With LDA, we obtain for AlGaP2 (P-4m2) a bulk modulus of 87 GPa. With PET-OMAD-S (machine-learned potential), we obtain for CsK3Cl2I2 (I4/mmm) a bulk modulus of 15 GPa.